First-principles data

With HSE, we obtain for Ga3Pt3Sc (No. 148) a N(E) within ~0.4 eV of E_F of 0.222 states/eV per atom.
Calculations on a neutral In vacancy in Mg3Ir2RhIn3 (P-62m) (27-atom cell, from the pure elements) with HSE (remark: doubtful: it includes the strain energy of another functional's geometry) yield a formation enthalpy of 2.1 eV.
Calculations on a film with its surfaces parallel to the (001) planes of Nb2Ta (~10 Å thick) with LDA yield a WF of 3.9 eV.
With r²SCAN+D3(BJ)-ATM, we obtain for Na9TaV2Te12 (P3m1) a CBM effective mass of 0.58 mₑ.
With GGA-PBEsol, we obtain for the point defect V(Hg)[0] in mercury(II) molybdate (No. 15) (24-atom host supercell) (remark: doubtful: the moment doesn't fit the electron count, so bands are partly filled on this k-mesh) a total spin moment m_s of the cell of 1.259 μ_B and a highest spin magnetic moment among all atomic sites of 0.451 μ_B.
Calculations on S substituting for O (site 2 of 3) in K6Fe2O5 (Cm) (1 in 10) with HSE yield an a-axis length of 6.941 angstrom, a lattice constant b of 11.80 angstrom, a c-axis lattice parameter of 6.827 angstrom, an average distance from the dopant atom to the nearest neighboring atom of 2.266 angstrom and a ΔV_atom/V_atom of 5.925 %.
Calculations on the (001) face of LuSn2 (No. 63) (6.4 Å slab) with GGA-PBEsol yield a WF of 4.1 eV.
Calculations on the (100) face of AuBr4Cs5 (No. 139) (10.2 Å slab) with AM05 (remark: doubtful: it includes the strain energy of another functional's geometry) yield a specific surface energy of 0.2 J/m^2.
Calculations on the (001) surface of Fe6Co (I4/mmm) (9.8 Å film) with PET-OMat-S (machine-learned potential) yield a specific surface energy of 2.7 J/m^2.
With r²SCAN, we obtain for the (100) face of germanium monoselenide (No. 44) (11.3 Å slab) a specific surface energy of 0.4 J/m^2.
Calculations on the point defect Ge(Si)[0] in C2GeSiTa4 (No. 187) (32-atom host supercell, chemical potentials taken from the elemental phases) with HSE (remark: doubtful: it includes the strain energy of another functional's geometry) yield a formation enthalpy of 0.2 eV.
Calculations on the point defect Pb(Bi) in Bi2GeRh3 (No. 8) (1 of 12 replaced) with AM05 (remark: doubtful: it includes the strain energy of another functional's geometry) yield a substitution energy E_sub of 0.2 eV.